DFT results

SiO2 (amorphous, dried, strained and exposed Si, free OH: 1.4/nm²), F atom (bonded to Si of the surface) of reacted SiF4 (split into F3Si (on O) and F (on Si)), areal coverage of 0.69 per square nanometer by PBEsol ΔSCF on r2SCAN+rVV10 geometries (remark: not checked against measurements; one small patch, and a learned potential made the glass; the surface is metastable, as it has a lower form; other products may be lower) => ΔBE(F 1s) vs. F bonded to Si in SiF4(g) -1.81 eV